crystal & method & remark & reaction energy (each species adsorbed separately) [eV] \\
\hline
the reaction cyclo[CH2CH2CH2CH2CH]* → cyclo[CH2CH2CH2CHCH]* + H* on Al/Rh-terminated RhAl(110) & RPBE//rev-vdW-DF2 & not checked against measurements & -0.50 \\